Computed values

At the r²SCAN+rVV10 level, BiCaO3(100) surface [P21/c] shows a surface energy per unit area of 0.99 J m-2.
At the r2SCAN level, the (11-21) surface of Ba3MgTaNbO9 [P3m1] shows a surface energy per unit area of 1.19 J m-2.
At the r2SCAN level, the (01-12) surface of Ti8N5 [R-3m] shows a surface energy per unit area of 1.83 J m-2.
According to r2SCAN, the (001) surface of BiMg2O4 [P2221] (remark: may be polar) has a surface energy per unit area of 0.73 J m-2.
At the r²SCAN+rVV10 level, the (2-1-12) surface of Nb2IrTe6 [P-31m] (remark: perhaps lowered by a distortion) shows a surface energy per unit area of 0.24 J m-2.
According to r2SCAN, the (12-1) surface of Ca7MnV8O16 [C2] (remark: may be polar) has a surface energy per unit area of 1.03 J m-2.
According to r²SCAN+rVV10, BiTlP2S6(102) surface [P21] has a surface energy per unit area of 0.31 J m-2.
According to r2SCAN, Cd3Mg12PbTe16(321) surface [I-43m] (remark: may be polar) has a surface energy per unit area of 0.47 J m-2.
At the r2SCAN level, AlHf2Si2(010) surface [Immm] shows a surface energy per unit area of 1.51 J m-2.
At the r2SCAN level, the (021) surface of Rh2Cd2B [Cmcm] shows a surface energy per unit area of 1.05 J m-2.
According to r2SCAN, Al4SiO8(20-1) surface [C2/m] has a surface energy per unit area of 1.19 J m-2.
According to r²SCAN+rVV10, pyrite-type GeN2(110) surface has a surface energy per unit area of 3.08 J m-2.
According to r2SCAN, the (116) surface of HfTiSb [I4/mmm] has a surface energy per unit area of 1.54 J m-2.
According to r2SCAN, Ga31O48B(111) surface [P1] has a surface energy per unit area of 1.29 J m-2.
At the r2SCAN level, Ni8YLi3(10-14) surface [R3m] shows a surface energy per unit area of 1.70 J m-2.
According to r²SCAN+rVV10, ThK2O3(13-3) surface [C2/c] has a surface energy per unit area of 0.67 J m-2.
At the r2SCAN level, AlNaSe2(211) surface [I-42d] shows a surface energy per unit area of 0.52 J m-2.
According to r²SCAN+rVV10, the (10-1) surface of Ta6Mo [C2/m] has a surface energy per unit area of 3.12 J m-2.
According to r2SCAN, Zn8Ge3Si4CP16(100) surface [I-4] (remark: perhaps lowered by a distortion) has a surface energy per unit area of 0.97 J m-2.
According to r2SCAN, Y2Ce2O7(111) surface [Fd-3m] has a surface energy per unit area of 0.50 J m-2.
According to r2SCAN, Fe6Ge2B(21-30) surface [P-62m] has a surface energy per unit area of 1.80 J m-2.
According to r2SCAN, In3CuMg4(103) surface [P4/mmm] has a surface energy per unit area of 0.64 J m-2.
According to r2SCAN, Sn5La4Si2(013) surface [Pmm2] has a surface energy per unit area of 0.66 J m-2.
At the r2SCAN level, Pd3RhSi8(110) surface [Pm-3m] shows a surface energy per unit area of 1.02 J m-2.